DFT results

crystal  space group  method  E_f [eV/atom]
BaSr(O2)2  Cmmm  r²SCAN+rVV10  -2.1
Ga2SiS  I-42d  HSE06  -0.3